InGaZnO4 (P2/m), Sn on In's site next to a vacancy of Zn, with its cations ordered, in its lowest form at each charge by DD-r2SCAN (remark: not checked against measurements) -> lowest principal value of the elastic dipole (positive if it expands the crystal) (charge -1, Fermi level at the valence band top) -6.1 eV, middle principal value of the elastic dipole (positive if it expands the crystal) (charge -1, Fermi level at the valence band top) -2.0 eV, highest principal value of the elastic dipole (positive if it expands the crystal) (charge -1, Fermi level at the valence band top) -1.3 eV
dried a-SiO2 with strained, exposed Si atoms and 1.4 free OH groups per nm², O atom (bonded to H and P; accepting an H bond from O, donating an H bond to O; one of 2 alike) of intact adsorbed BuPO3H2, adsorbed at an areal density of 0.69/nm² by HSE06 ΔSCF on r2SCAN+rVV10 geometries (remark: its lab check passed, but had no case like this; one small patch, and a learned potential made the glass; the surface is metastable, as it has a lower form; at best metastable, as a reacted form is lower) -> core-level O 1s binding energy (from the vacuum level of the adsorbate-free surface, calibrated to one measured line) 539.50 eV, core-level O 1s binding-energy shift (relative to the substrate's own line) 1.34 eV